Computed values

| Crystal | Symmetry | Case | Functional | Remark | Result |
|---|---|---|---|---|---|
| beta-SiC | - | complex of a nitrogen substitutional on carbon and a vacant silicon site, 3C polytype, charge -1, spin 1, about C3v symmetry, nucleus: Si with 4 C at 1.83 to 1.91 Å, 1.83 Å from the atom with the most spin, mean of 6 alike | HSE06 | the isotropic part lacks core polarization | weakest principal silicon-29 hyperfine coupling 10.3 MHz; ²⁹Si hyperfine parameter A2 (principal values ordered by magnitude) 11.2 MHz; largest-magnitude principal value of the ²⁹Si hyperfine tensor 12.0 MHz |
| Si–N bond cleavage in the silicon nitride cluster model Si(NHSiH3)(NH2)2-NHSiH3 by F⁻ with NH4⁺ in aqueous solution | - | 3 additional explicit water molecules, 1 M preassociated etchant, associative pathway | ωB97M-V/SMD//B3LYP-D4 | this method missed its lab check | Gibbs free energy change from the separated reactants to the product complex at 25 °C -41.2 kJ/mol |
| transition state for conversion of Nb(CH3)3Cl2 and N2H4 into Nb(NH2NH)(CH3)3Cl and HCl by homogeneous vapor-phase protonolysis | - | singlet-state reaction | ωB97X-D3(BJ) | - | unsigned imaginary frequency νi 591 cm⁻¹; Hirshfeld group charge Q of the atoms originating from the first reactant -0.26 e |
| amorphous In-Ga-Zn oxide (In:Ga:Zn = 1:4:1) | - | O atom (bonded to 1 In and 2 Ga; 3.07 Å from the defect) at an O vacancy with one H 2.5 Å away (charge +1; as H on metal; the missing O was bonded to 3 Ga; the metals nearest to the vacant site are Ga at 1.8 Å, Ga at 2.2 Å, Ga at 2.3 Å, Zn at 2.8 Å and Ga at 3.1 Å) | LAK on r²SCAN geometries | such values missed their lab check; a learned potential made the glass | nuclear quadrupole coupling constant C_Q of ¹⁷O 5.33 MHz |
| polar orthorhombic (Pca21) Hf0.5Zr0.5O2 with Y on 6.25% of the cation sites and W on 3.12% of the cation sites | - | stress-free, one quasi-random Zr15Hf14Y2WO64 cell | r2SCAN | not checked against measurements | lattice parameter a 5.279 Å; cell parameter b 5.067 Å; c-axis length 5.093 Å |
| monoclinic HfO2 | P21/c | C on O's site next to La on Hf's site, on the O site with 3 Hf neighbours at a mean 2.08 Å, net spin 0 μB at charge +3 and 1 μB at charge +2 | DD-r²SCAN | it has rearranged away from the named sites; the host also self-traps holes; such barriers missed their lab check, and real ones can be far lower | classical hole capture barrier at charge +2 from the configuration coordinate diagram 0.53 eV; non-radiative hole-capture barrier by Marcus theory, starting from charge state +2 0.61 eV |
| α-GaN | - | complex of an indium substitutional on gallium and hydrogen at an interstitial site, most favourable atomic arrangement for each defect charge | r2SCAN | not checked against measurements | Ω_rel for q = +1 with EF at the valence-band maximum 11.0 Å^3; charge-state +1 relaxation volume, Fermi level pinned to the conduction band edge 16.7 Å^3; rate of change of the formation energy with equibiaxial tensile strain in (001), charge +1, Fermi level at the top of the valence band -221 meV/%; lowest slope of formation energy vs. tensile strain among defect orientations, uniaxial stress along [100], charge +1, Fermi level at the valence band maximum -105 meV/%; strain coefficient of the formation energy (tension positive) for uniaxial loading along [100] with free lateral relaxation, most positive over orientations, charge +1, Fermi level at EV -59 meV/% |
| clean HfN(100) surface | - | recoil ejection of Hf from the surface, 0.82 nm² slab at 0 K, Hf launched along the outward normal from 0.14 Å below the top atom, 5 bonds to substrate N | RPBE on r²SCAN geometries | not checked against measurements | energy required to fully detach neutral Hf without re-optimisation of any atomic positions 8.46 eV |
| amorphous In-Ga-Zn-O (In:Ga:Zn = 2:1:2) | - | Ga atom (bonded to 4 O; 3.15 Å from the defect) at interstitial H (charge -1; as a hydroxyl; nearest metals Zn at 2.4 Å, In at 2.5 Å, Zn at 2.6 Å, Zn at 3.0 Å and In at 3.0 Å) | r2SCAN | such values missed their lab check; a learned potential made the glass; it may ionize in a larger cell; metals trap two of the electrons, and in HSE06 such forms are almost never as stable as charge +1; includes a lasting rearrangement of the glass | gallium-71 quadrupolar coupling C_Q -17.1 MHz; EFG asymmetry parameter η 0.85 |
| pristine wurtzite ZnO(10-10) | - | surface Zn atom (bonded to 3 O, and to O of the adsorbate; level with the adsorbate-free surface's top heavy atom; Zn-O 1.90 to 1.99 Å, Zn-adsorbate O 1.98 Å) beside reacted HCOOH (split into CHO2 (on Zn) and H (on O)), adsorption density 0.75 nm⁻² | PBEsol ΔSCF on r²SCAN+rVV10 geometries | its calibration, in a metal, may not carry over; other products may be lower | Zn 2p3/2 binding energy (referenced to the vacuum level of the adsorbate-free surface, calibrated to one measured line) 1026.09 eV |
| F-43m CdTe containing 9.0×10²⁰ cm⁻³ of Al_Cd defects (6.25% of Cd sites) | - | regular array of uncharged dopant atoms, r2SCAN+rVV10-optimized cell of the undoped host, spin-orbit effects omitted | r2SCAN | not checked against measurements | band velocity at EF normalised to the undoped value after correction for band folding by the dopant array 0.98; spectral weight of the unfolded band at the Fermi surface 91 %; contribution of aluminum orbitals to the band on the Fermi surface (FS) 6.4 %; band weight on replaced host atom (undoped, at FS) 3.4 % |
| clean Al(111) surface | - | Ti atom (bonded to 4 N, and to 2 Al of the surface) of intact adsorbed Ti(NMe2)4, adsorption density 0.91 nm⁻² | r²SCAN ΔSCF on r²SCAN+rVV10 geometries | its lab check passed, but had no case like this; partly dissociated, with a bond stretched by over 18%; its calibration, in a metal, may not carry over; less sure for a transition metal in a compound | Ti 2p3/2 binding energy (referenced to the Fermi level, calibrated to one measured line) 455.18 eV |
| Si0.5Ge0.5(100)-(2×1), with one Cl on each dimer atom | - | one impact of a neutral 15 eV Ar atom, incident along the normal, on a line that passes 0.53 Å from Cl 2.0 Å above the top and 1.22 Å from Ge at the top, slab at 0 K, depths below the host's highest atom, negative above it | r²SCAN molecular dynamics | one trajectory, not a mean | net potential-energy increase ΔEp after 1.3 fs -0.01 eV; net potential-energy increase ΔEp after 8.9 fs 0.06 eV; net potential-energy increase ΔEp after 16.6 fs 0.91 eV; net potential-energy increase ΔEp after 25 fs 5.30 eV; net potential-energy increase ΔEp after 29.2 fs 7.64 eV; net potential-energy increase ΔEp after 41.7 fs 7.99 eV |
| GaP | F-43m | In on Ga's site at the Ga core of the perfect 60° dislocation, Burgers vector 1/2⟨110⟩, line along ⟨110⟩, glide plane (111), core structure: glide set, with a 5/7 ring and a single period, one defect per 15.4 Å of line | HSE06 on r²SCAN geometries | the same calculation in r2SCAN missed its lab check in Si | dislocation binding energy of the defect with charge 0, positive if attractive 0.40 eV |
| bare silicon (111) in the adatom and rest-atom (2×2) reconstruction | - | C atom (bonded to 2 H, C and S) of intact adsorbed EtSH, adsorption density 0.65 nm⁻² | r²SCAN ΔSCF on r²SCAN+rVV10 geometries | not checked against measurements; the real surface's full reconstruction is left out; at best metastable, as a reacted form is lower | initial-state part of the C 1s shift (relative to C bonded to 2 H, C and S in gaseous EtSH) 1.58 eV |
| P adatom on the Si-terminated IrSi(011) surface | - | lattice parameters ordered b < a < c, 1.3 atoms nm⁻² P, most stable position | rev-vdW-DF2 | - | wavenumber ν̃ of the lowest of three localised phosphorus vibrations in a static lattice 176 cm⁻¹; frequency ν of the second stiffest of the three localized P modes with the host held fixed 220 cm⁻¹; highest of the three vibrational frequencies of P (host atoms fixed) 319 cm⁻¹ |
| antipolar Pbca-Hf0.5Zr0.5O2 with 12.5% of the host cations replaced by cerium | - | coherent with the (111) plane of the polar phase at 0% biaxial strain, in its own most stable orientation, one SQS supercell (Hf14Zr14Ce4O64) | r2SCAN | not checked against measurements | shortest edge length of the pseudo-cubic unit cell 5.098 Å; bpc (apc ≤ bpc ≤ cpc) 5.141 Å; largest of the three pseudocubic cell lengths 5.290 Å |
| cubic Co1 Si2 | Fm-3m | oxygen at an interstitial site, alternative low-energy O site with 2 Si neighbours, off-lattice Co relaxation, 1.08 Å from the closest ideal Co position | r²SCAN+rVV10 on rescaled r²SCAN geometries | not checked against measurements | energy relative to r2SCAN's most stable site (O next to 2 Si, host Co displaced off the lattice sites), without zero-point energy 0.10 eV |
| amorphous ZrO2 | - | reaction Zr-O + HBr → Zr-Br + H-O of one molecule with one Zr-O bond, at one 2.38 Å bond picked as typical, with the attacked Zr bonded to 6 O, and the leaving O to 4 Zr at angles of 86°, 92° and 92° to the bond | PBE0-D3(BJ) on r²SCAN+rVV10 geometries | a learned potential made the glass | calculated E_LUMO − E_HOMO at Γ for the starting cell without the molecule 5.95 eV |
| O interstitial defect in the vicinity of the orthorhombic Hf0.5Zr0.5O2(100)/a-Al2O3 interface | - | 0.6 Å into the orthorhombic Hf0.5Zr0.5O2 from interface 1, bonded to 1 Hf + 1 O + 1 Zr at charge 0, bonded to 2 Al + 1 Hf + 1 Zr at charge -2, Fermi level at the VBM of orthorhombic Hf0.5Zr0.5O2, against O2 molecules | HISS | one site in one model; the defect moves or rebonds away from this site; not checked against measurements | E_form(q = -1) 4.65 eV |
| amorphous In-Ga oxide (In:Ga = 2:1) | - | Ga atom (bonded to 5 O at 1.86 to 2.06 Å), defect-free, quenched sample 3 | HSE06 on r²SCAN geometries | such values missed their lab check; a learned potential made the glass | gallium-71 quadrupolar coupling C_Q 26.4 MHz |
| gas-phase oxidative addition Ru(acac)2(CO) + SiH2Cl2 → RuH(SiHCl2)(acac)2(CO) | - | acac: acetylacetonate | PW6B95-D3(BJ)//ωB97X-D3(BJ) | the same calculation in ωB97M-V missed its lab check on transition metals' reaction enthalpies; the bond is only partly broken in the product | ΔrH(298 K) -80.1 kJ/mol |
| Hf1 O4 Zr1 | Pc | complex of a fluorine substitutional on oxygen and a scandium substitutional on hafnium, polar orthorhombic phase, Hf and Zr in alternate (001) planes, charge -1, spin 1/2, on the O site with 2 Hf and 1 Zr at a mean 2.11 Å, about C1 symmetry, nucleus: Zr with 6 O at 2.08 to 2.27 Å and 1 F at 2.34 Å, with the most spin | DD-PBE0 on HSE06 geometries | hardly checked against measurements for such a metal; much of the isotropic part may be the PAW potential's error; the isotropic part is numerically unsure by about 3 MHz; the orbital term is left out, and may be large; the isotropic part lacks core polarization | a_iso(⁹¹Zr) 69.1 MHz |
| Ge(111), with one H on each top Ge atom | - | etch step (*Ge)GeH2Cl → *GeH + GeHCl(g) (GeHCl leaving), 1.25 nm² cell | r²SCAN+rVV10 | - | shift in the out-of-plane dipole per cell relative to the pre-step surface (positive toward vacuum, after reaction and loss of any volatile product) 0.17 e Å |